Calculated properties

Compound & Symmetry & System & Theory & Remark & Substitution energy [eV] \\
\hline
CdAg2SiSe2Te2 & Fmm2, #42 & arsenic-for-tellurium substitution, 1-in-8 replacement & HSE & doubtful: it includes the strain energy of another functional's geometry & 1.09 \\
silica & P1, #1 & niobium-for-silicon substitution (site 2 of 4), 1-in-16 replacement & HSE & doubtful: it includes the strain energy of another functional's geometry & 2.46 \\
indium monosulfide & Pnnm, #58 & gallium-for-indium substitution, 1-in-16 replacement & HSE & doubtful: it includes the strain energy of another functional's geometry & -0.02 \\
PbTl4Te3 & I4/mcm, #140 & chlorine-for-tellurium substitution (8-fold site), 1-in-12 replacement & BLYP & doubtful: it includes the strain energy of another functional's geometry & -0.75 \\